Relaxed structures from a DFT study of Al on Ga's site at the Ga core of the 90° Shockley partial in GaAs (F-43m)

They can include metastable forms and reference structures, such as a clean host or a free molecule. Learned potentials proposed many of the starting structures, and made any amorphous part.

The defect in the dipole's cell (AlAs288Ga287), relaxed in r2SCAN:
576
Lattice="19.6274 -19.6999 0.0151 21.968 19.6999 -0.0305 0 0 16.0337" pbc="T T T"
As 20.421 -16.823 0.021
Ga 22.702 -15.985 0.028
As 15.671 -13.538 0.015
As 22.612 -13.529 0.02
Ga 17.989 -12.715 0.017
Ga 24.889 -12.659 0.018
As 10.97 -10.272 0.024
As 17.962 -10.254 0.01
As 24.872 -10.219 0.012
Ga 13.301 -9.437 0.005
Ga 20.28 -9.433 0.011
Ga 27.17 -9.4 0.002
As 20.317 -6.976 0.007
As 27.198 -6.963 0.01
Ga 15.693 -6.152 0
Ga 29.504 -6.172 0.021
Ga 8.588 -6.128 0.025
Ga 22.633 -6.144 0.006
As 8.498 -3.667 0.032
As 22.747 -3.691 0.005
As 29.552 -3.731 0.019
Ga 3.809 -2.864 0.025
Ga 18.184 -2.873 -0.004
Ga 25.064 -2.85 -0.004
Ga 1.12 0.421 0.038
As 28.127 2.821 -0.002
As 35.438 2.816 0.002
As 7.617 2.892 0.005
As 21.139 2.873 -0.003
As 14.358 3.011 -0.003
Ga 30.54 3.566 0.05
Ga 23.478 3.706 -0.001
Ga 37.741 3.703 -0.01
Ga 16.643 3.765 -0.001
As 30.585 6.072 0.02
As 16.712 6.194 0.004
As 23.58 6.163 0.001
Ga 32.919 6.929 -0.006
Ga 19.009 7.002 -0.002
Ga 25.913 6.976 0.007
As 12.128 9.44 -0.014
As 19.025 9.445 -0.002
As 25.944 9.439 0.002
Ga 14.43 10.227 0.019
Ga 21.324 10.27 -0.006
Ga 28.271 10.252 0.01
As 14.407 12.658 0.049
As 21.284 12.722 -0.012
As 28.243 12.72 -0.002
Ga 16.693 13.477 -0.014
Ga 23.585 13.545 -0.009
As 23.478 16 -0.017
Ga 18.859 16.8 -0.016
As 3.461 -0.412 0.102
Ga 7.883 0.412 0.098
Ga 31.864 -3.019 0.173
Ga 13.869 0.633 0.254
As 32.383 -0.63 0.637
Ga 11.638 0.637 1.325
As 34.689 -0.61 1.715
As 12.233 -3.571 1.872
As 28.701 -0.448 1.944
As 10.961 2.954 1.915
As 16.98 -16.818 2.016
Ga 19.277 -15.983 2.027
As 19.163 -13.53 2.021
As 26.035 -13.493 2.004
Ga 14.456 -12.761 2.019
Ga 21.463 -12.706 2.022
As 14.457 -10.274 2.015
As 21.432 -10.252 2.015
As 28.297 -10.231 1.997
Ga 30.609 -9.482 2.004
Ga 9.81 -9.404 2.03
Ga 16.791 -9.447 2.016
Ga 23.732 -9.416 2.017
As 30.604 -7.064 2.009
As 16.836 -6.978 2.014
As 23.763 -6.967 2.012
As 9.825 -6.906 2.021
Ga 19.171 -6.161 2.013
Ga 12.171 -6.062 1.953
Ga 26.069 -6.147 2.009
As 5.026 -3.67 2.036
As 19.297 -3.7 2.013
As 26.157 -3.698 2.004
Ga 35.103 -3.02 1.988
Ga 21.635 -2.859 2.008
Ga 28.468 -2.904 2.016
Ga 14.672 -2.82 1.97
As 15.217 -0.407 2.008
As 21.932 -0.409 1.999
Ga 17.505 0.418 2.008
Ga 24.267 0.437 1.979
Ga 39.316 0.432 1.992
As 4.226 2.879 2.015
As 17.72 2.871 1.996
As 24.617 2.881 2.007
Ga 34.135 3.554 1.996
Ga 20.027 3.706 2.004
Ga 26.999 3.675 2.007
Ga 6.472 3.768 1.976
Ga 13.201 3.85 1.96
As 27.076 6.145 2.012
As 34.087 6.061 1.993
As 20.129 6.159 2.002
As 13.267 6.261 2
Ga 29.431 6.929 2.029
Ga 8.684 7.045 1.955
Ga 15.576 7.001 2.004
Ga 22.441 6.992 2.005
As 15.584 9.43 2.015
As 22.473 9.449 2.001
As 29.458 9.423 2.012
Ga 17.876 10.25 2.004
Ga 24.788 10.274 2.004
As 17.84 12.692 1.999
As 24.762 12.735 1.999
Ga 20.124 13.528 1.996
Ga 27.079 13.567 2.005
As 20.021 15.978 1.985
Ga 22.297 16.819 1.989
As 22.003 19.277 2.013
Ga 32.895 -6.291 2.097
Ga 7.339 -2.797 2.077
Ga 4.644 0.433 2.094
As 31.684 2.75 2.104
As 32.856 -3.87 2.2
As 7.026 -0.342 2.239
Ga 30.978 0.367 2.371
As 11.779 -0.361 3.649
Ga 35.702 0.403 3.838
Al 11.17 -2.747 3.924
As 38.097 -0.428 3.911
Ga 27.64 0.394 3.941
As 14.292 2.892 3.94
Ga 9.83 3.847 3.922
As 9.833 6.267 3.949
As 20.438 -16.821 4.032
Ga 22.722 -15.986 4.036
As 15.667 -13.549 4.019
As 22.611 -13.536 4.027
Ga 17.987 -12.722 4.022
Ga 24.896 -12.704 4.02
As 10.974 -10.27 4.029
As 17.964 -10.261 4.018
As 24.858 -10.261 4.018
Ga 27.15 -9.453 4.006
Ga 13.295 -9.403 4.011
Ga 20.281 -9.438 4.019
As 20.321 -6.981 4.015
As 27.152 -7.026 4.012
As 13.318 -6.909 3.99
Ga 29.465 -6.317 4.013
Ga 15.677 -6.136 4.014
Ga 22.636 -6.145 4.015
Ga 8.671 -6.016 4.031
As 29.448 -3.908 4.004
As 36.242 -3.761 4.01
As 15.781 -3.669 4.009
As 22.752 -3.691 4.012
As 8.703 -3.498 4.039
Ga 3.798 -2.873 4.033
Ga 18.164 -2.869 4.017
Ga 25.071 -2.862 4.008
As 18.547 -0.425 4.034
As 25.324 -0.41 4.003
Ga 1.157 0.427 4.03
Ga 14.068 0.435 3.962
Ga 20.876 0.429 4.03
As 28.135 2.828 4.034
As 35.41 2.848 3.982
As 21.146 2.879 4.012
As 7.564 3.006 4.006
Ga 16.593 3.7 3.987
Ga 23.484 3.716 4.01
Ga 37.743 3.691 3.979
As 16.686 6.146 4.002
As 23.591 6.175 4.01
Ga 32.93 6.931 4.006
Ga 12.127 7.045 3.997
Ga 18.989 6.972 4.004
Ga 25.926 6.996 4.01
As 19.016 9.42 4.004
As 12.126 9.463 4.011
As 25.967 9.465 4.007
Ga 14.441 10.204 4.026
Ga 21.315 10.257 4.006
Ga 28.3 10.298 4.008
As 21.281 12.71 4
As 28.307 12.786 4.002
Ga 16.693 13.492 4.006
Ga 23.581 13.537 4.001
As 23.472 15.992 3.996
Ga 18.857 16.821 3.974
As 3.486 -0.414 4.067
Ga 30.564 3.594 4.107
As 30.587 6.089 4.061
As 14.429 12.624 4.057
Ga 31.667 -3.046 4.2
Ga 8.058 0.62 4.313
As 31.139 -0.642 4.696
Ga 10.332 0.688 5.284
As 28.869 -0.611 5.797
As 34.806 -0.479 5.882
Ga 39.247 0.417 5.939
As 10.921 2.985 5.912
Ga 13.199 3.763 5.909
As 16.954 -16.826 6.02
Ga 19.262 -15.997 6.031
As 19.152 -13.54 6.03
As 26.036 -13.486 6.039
Ga 14.498 -12.714 6.024
Ga 21.456 -12.716 6.031
As 21.425 -10.261 6.026
As 14.478 -10.242 6.012
As 28.301 -10.234 6.011
Ga 30.607 -9.464 6.034
Ga 9.814 -9.405 6.033
Ga 16.808 -9.433 6.022
Ga 23.725 -9.43 6.02
As 16.849 -6.97 6.012
As 23.753 -6.982 6.021
As 30.601 -7.042 6.041
As 9.826 -6.907 6.034
Ga 19.184 -6.157 6.021
Ga 26.059 -6.182 6.02
Ga 12.169 -6.07 6.016
As 5.017 -3.694 6.028
As 19.314 -3.699 6.015
As 26.126 -3.739 6.021
As 12.22 -3.572 6.013
Ga 28.432 -3.013 5.998
Ga 14.64 -2.875 6.043
Ga 21.655 -2.859 6.022
Ga 35.08 -2.94 5.995
Ga 7.325 -2.824 6.03
As 15.062 -0.421 6.014
As 21.972 -0.411 6.033
Ga 17.443 0.428 6.026
Ga 24.299 0.442 6.029
As 4.233 2.887 6.033
As 17.691 2.875 6.006
As 24.613 2.888 6.02
Ga 20.021 3.703 6.014
Ga 26.979 3.697 6.014
Ga 34.226 3.674 6.026
Ga 6.484 3.779 6.028
As 34.147 6.143 6.008
As 13.251 6.196 5.989
As 20.122 6.157 6.013
As 27.072 6.162 6.019
Ga 8.692 7.036 5.97
Ga 15.559 6.969 6
Ga 22.44 6.986 6.014
Ga 29.418 6.971 6.038
As 15.581 9.398 6.022
As 22.471 9.442 6.011
As 29.452 9.451 6.019
Ga 17.873 10.232 6.005
Ga 24.788 10.264 6.011
As 17.844 12.674 6
As 24.759 12.723 6.005
Ga 20.122 13.535 5.999
Ga 27.075 13.549 6.003
As 20.015 15.991 5.985
Ga 22.295 16.829 5.994
As 21.985 19.288 5.982
Ga 32.904 -6.29 6.067
As 32.871 -3.865 6.123
Ga 4.523 0.433 6.103
As 31.901 2.814 6.114
As 6.83 -0.401 6.16
Ga 32.562 0.42 6.351
As 10.462 -0.326 7.708
Ga 35.908 0.364 7.885
Ga 9.829 3.831 7.918
As 20.428 -16.821 8.039
Ga 22.713 -15.985 8.044
As 15.671 -13.54 8.033
As 22.615 -13.529 8.036
Ga 17.988 -12.715 8.037
Ga 24.891 -12.661 8.03
As 10.976 -10.261 8.041
As 17.964 -10.252 8.032
As 24.872 -10.221 8.027
Ga 13.307 -9.431 8.022
Ga 20.282 -9.432 8.032
Ga 27.173 -9.41 8.015
As 13.347 -6.952 8.001
As 20.324 -6.973 8.03
As 27.198 -6.97 8.026
Ga 15.698 -6.163 8.024
Ga 29.507 -6.183 8.043
Ga 8.609 -6.112 8.041
Ga 22.643 -6.143 8.03
As 36.233 -3.785 7.987
As 15.83 -3.699 8.019
As 22.768 -3.685 8.029
As 29.56 -3.736 8.037
As 8.534 -3.64 8.048
Ga 3.818 -2.862 8.041
Ga 18.196 -2.877 8.025
Ga 25.096 -2.853 8.033
Ga 10.86 -2.784 7.963
As 18.532 -0.429 8.026
As 25.501 -0.413 7.965
As 38.225 -0.437 7.974
Ga 1.118 0.422 8.049
Ga 20.872 0.425 8.032
Ga 27.905 0.416 7.966
Ga 14.396 0.662 8.027
As 35.434 2.811 8.01
As 7.616 2.903 8.021
As 21.139 2.875 8.021
As 28.183 2.861 7.992
As 14.278 3.039 7.991
Ga 23.482 3.71 8.026
Ga 37.739 3.697 8.008
Ga 16.634 3.754 8.011
As 30.595 6.11 8.03
As 9.827 6.249 7.976
As 16.689 6.185 8.017
As 23.583 6.167 8.022
Ga 32.935 6.944 8.016
Ga 12.128 7.007 7.997
Ga 18.998 6.992 8.015
Ga 25.919 6.977 8.028
As 12.128 9.432 8.016
As 19.016 9.438 8.017
As 25.951 9.442 8.02
Ga 14.437 10.196 8.024
Ga 21.318 10.268 8.013
Ga 28.278 10.264 8.029
As 14.42 12.617 8.044
As 21.282 12.722 8.007
As 28.258 12.736 8.016
Ga 16.691 13.476 7.996
Ga 23.586 13.547 8.008
As 23.483 16.003 8
Ga 18.853 16.802 7.99
As 3.471 -0.409 8.116
Ga 8.012 0.446 8.115
Ga 30.589 3.624 8.072
Ga 31.88 -3.023 8.177
As 32.408 -0.629 8.568
As 34.7 -0.613 9.764
Ga 11.051 0.674 9.806
As 12.218 -3.607 9.911
As 16.971 -16.823 10.034
Ga 19.27 -15.986 10.042
As 19.162 -13.532 10.038
As 26.034 -13.484 10.022
Ga 14.457 -12.76 10.038
Ga 21.464 -12.706 10.039
As 14.46 -10.272 10.033
As 21.437 -10.251 10.034
As 28.295 -10.227 10.018
Ga 30.602 -9.47 10.031
Ga 16.793 -9.444 10.039
Ga 23.737 -9.414 10.035
As 16.839 -6.972 10.042
As 23.775 -6.964 10.032
As 30.597 -7.049 10.044
As 9.818 -6.915 10.044
Ga 19.178 -6.156 10.035
Ga 12.165 -6.097 9.98
Ga 26.082 -6.14 10.032
As 19.31 -3.694 10.039
As 26.189 -3.69 10.036
Ga 35.094 -3.028 10.003
Ga 14.637 -2.876 9.989
Ga 21.657 -2.855 10.035
As 21.993 -0.409 10.025
As 28.787 -0.446 10.043
Ga 17.441 0.427 10.018
Ga 24.377 0.422 10.008
Ga 39.281 0.423 9.997
As 4.235 2.883 10.033
As 17.69 2.875 10.018
As 24.64 2.874 10.018
As 10.886 3.06 9.98
Ga 34.129 3.546 10.015
Ga 20.017 3.706 10.019
Ga 27.022 3.656 10.039
Ga 6.477 3.781 10.008
Ga 13.198 3.803 10.047
As 27.087 6.132 10.024
As 34.094 6.058 10.011
As 13.249 6.225 10.019
As 20.119 6.159 10.02
Ga 8.681 7.05 9.981
Ga 15.562 6.984 10.03
Ga 22.437 6.991 10.023
As 15.572 9.416 10.038
As 22.471 9.449 10.019
As 29.457 9.424 10.031
Ga 17.865 10.246 10.021
Ga 24.789 10.275 10.021
As 17.828 12.691 10.016
As 24.765 12.738 10.015
Ga 20.114 13.528 10.01
Ga 27.083 13.573 10.022
As 20.009 15.978 9.997
Ga 22.286 16.818 10
As 21.975 19.275 10.007
Ga 9.81 -9.412 10.052
Ga 32.906 -6.336 10.078
As 5.036 -3.661 10.052
Ga 28.508 -2.896 10.055
Ga 7.354 -2.785 10.087
As 15.067 -0.421 10.053
Ga 4.67 0.439 10.097
As 31.688 2.773 10.1
Ga 29.437 6.931 10.053
As 32.878 -3.943 10.164
As 7.082 -0.321 10.239
Ga 31.066 0.371 10.32
As 11.736 -0.419 11.851
As 38.111 -0.427 11.948
Ga 35.692 0.365 11.899
As 20.434 -16.82 12.043
As 15.663 -13.559 12.037
As 22.615 -13.53 12.043
Ga 17.982 -12.727 12.04
Ga 24.899 -12.69 12.043
As 10.976 -10.278 12.048
As 17.965 -10.264 12.037
As 24.871 -10.244 12.037
Ga 13.296 -9.411 12.031
Ga 20.283 -9.438 12.037
Ga 27.163 -9.42 12.029
As 20.33 -6.98 12.034
As 27.183 -6.986 12.036
As 13.318 -6.917 12.017
Ga 29.484 -6.204 12.045
Ga 15.67 -6.123 12.037
Ga 22.647 -6.141 12.036
As 36.234 -3.752 12.036
As 22.778 -3.688 12.032
As 15.762 -3.645 12.042
Ga 3.788 -2.872 12.044
Ga 18.149 -2.859 12.029
Ga 25.103 -2.85 12.049
Ga 11.133 -2.839 11.971
As 3.463 -0.414 12.045
As 25.43 -0.411 12.04
Ga 1.135 0.425 12.02
Ga 20.836 0.425 12.021
As 35.389 2.822 12.006
As 14.282 2.9 12.015
As 21.14 2.873 12.018
As 7.545 3.015 12.044
Ga 16.594 3.706 12.03
Ga 23.488 3.701 12.021
Ga 37.718 3.675 11.999
Ga 9.793 3.888 12.046
As 16.676 6.151 12.031
As 23.59 6.164 12.02
As 9.824 6.297 11.99
Ga 32.933 6.921 12.026
Ga 12.128 7.042 12.029
Ga 18.983 6.974 12.025
Ga 25.927 6.983 12.023
As 19.009 9.422 12.021
As 12.128 9.463 12.027
As 25.964 9.455 12.02
Ga 21.31 10.258 12.022
Ga 28.297 10.288 12.029
As 21.273 12.711 12.015
As 28.298 12.776 12.022
Ga 16.684 13.503 12.024
Ga 23.574 13.537 12.015
As 23.462 15.991 12.007
Ga 18.852 16.827 11.993
Ga 22.719 -15.981 12.054
Ga 8.661 -6.032 12.057
As 29.508 -3.781 12.075
As 8.67 -3.517 12.067
Ga 31.778 -2.978 12.137
As 32.284 -0.643 12.091
As 18.46 -0.408 12.061
Ga 14.026 0.462 12.086
As 28.152 2.823 12.063
Ga 30.562 3.585 12.123
As 30.593 6.082 12.078
Ga 14.44 10.215 12.052
As 14.42 12.634 12.077
Ga 27.803 0.358 12.155
Ga 8.062 0.634 12.358
Ga 10.267 0.632 13.472
As 16.949 -16.831 14.037
Ga 19.256 -15.998 14.045
As 19.155 -13.54 14.046
Ga 14.484 -12.731 14.04
Ga 21.458 -12.712 14.048
As 14.473 -10.255 14.031
As 21.432 -10.256 14.043
As 28.301 -10.216 14.034
Ga 16.802 -9.436 14.035
Ga 23.732 -9.415 14.038
Ga 30.607 -9.443 14.045
As 16.845 -6.97 14.027
As 23.771 -6.966 14.04
Ga 19.179 -6.155 14.03
Ga 12.164 -6.081 14.041
Ga 26.078 -6.137 14.04
As 4.995 -3.702 14.041
As 19.305 -3.698 14.02
As 12.217 -3.586 14.05
Ga 21.646 -2.861 14.025
Ga 35.093 -2.908 14.033
As 34.836 -0.46 14.001
As 21.949 -0.413 14.016
Ga 24.283 0.429 14.014
Ga 39.269 0.412 13.959
As 17.692 2.866 14.031
As 24.614 2.879 14.03
As 10.927 2.956 13.964
Ga 34.189 3.629 14.046
Ga 20.016 3.694 14.024
Ga 26.985 3.695 14.039
Ga 13.212 3.757 14.025
As 34.135 6.111 14.029
As 13.25 6.193 14.017
As 20.121 6.151 14.026
As 27.069 6.16 14.036
Ga 15.555 6.979 14.039
Ga 22.438 6.979 14.025
Ga 8.685 7.055 14.012
As 22.467 9.437 14.023
As 29.451 9.437 14.039
Ga 17.87 10.237 14.026
Ga 24.784 10.257 14.024
As 17.838 12.678 14.017
As 24.749 12.716 14.018
Ga 20.117 13.536 14.017
Ga 27.063 13.542 14.021
As 20.011 15.99 14.003
Ga 22.291 16.829 14.011
As 22.002 19.289 14
As 26.032 -13.481 14.061
Ga 9.81 -9.414 14.051
As 30.607 -7.018 14.052
As 9.82 -6.917 14.056
Ga 32.904 -6.248 14.092
As 32.874 -3.829 14.138
As 26.188 -3.697 14.052
Ga 7.293 -2.814 14.057
Ga 14.624 -2.795 14.072
Ga 28.472 -2.794 14.056
As 29.08 -0.451 14.059
As 6.744 -0.4 14.142
Ga 4.464 0.425 14.092
Ga 17.311 0.425 14.081
As 31.856 2.76 14.13
As 4.216 2.886 14.051
Ga 6.467 3.781 14.07
Ga 29.419 6.954 14.057
As 15.575 9.413 14.051
As 14.914 -0.338 14.201
Ga 32.411 0.322 14.288
As 10.169 -0.394 15.728
Ga 27.736 0.361 15.88
Ga 35.977 0.388 15.928
As 13.347 -6.957 16.02
As 36.239 -3.79 16.013
As 15.822 -3.69 16.023
Ga 10.805 -2.79 15.954
As 18.526 -0.429 16.015
As 25.371 -0.409 16.02
As 38.273 -0.436 16.015
Ga 20.85 0.426 16.013
Ga 9.849 3.807 15.978
As 9.829 6.235 15.995
Ga 12.126 7.016 16.016
